Calculated properties

## Si, substitutional Au, charge 0, spin 1/2, about C1 symmetry, nucleus: Si with 4 Si at 2.35 to 2.36 Å, 7.79 Å from the atom with the most spin
HSE06 results
remark: not the lowest state that a search found; the ground state is unsure; the isotropic part lacks core polarization
isotropic ²⁹Si hyperfine coupling a: -18.5 MHz
axial ²⁹Si hyperfine coupling b (A∥ = a + 2b): -4.26 MHz

## 4H-SiC, F–O complex (F_C–Oᵢ), 4H polytype, charge 0, spin 1/2, on the quasi-cubic site of C, about Cs symmetry, nucleus: Si with 1 F at 1.77 Å and 3 C at 1.84 to 1.85 Å, with the most spin, mean of 2 alike
DD-PBE0 on HSE06 geometries results
remark: probably depends on the cell's size; the isotropic part lacks core polarization
isotropic ²⁹Si hyperfine coupling a: -48.5 MHz
axial ²⁹Si hyperfine coupling b (A∥ = a + 2b): -19.3 MHz

## β-Si3N4 (P63/m), Al on Si's site next to C on N's site, charge +1, spin 1/2, on the N site with 3 Si at a mean 1.73 Å, about C1 symmetry, nucleus: Si with 4 N at 1.70 to 1.90 Å, 2.72 Å from the atom with the most spin
r2SCAN on HSE06 geometries results
remark: the isotropic part lacks core polarization
isotropic ²⁹Si hyperfine coupling a: -15.6 MHz
axial ²⁹Si hyperfine coupling b (A∥ = a + 2b): -1.96 MHz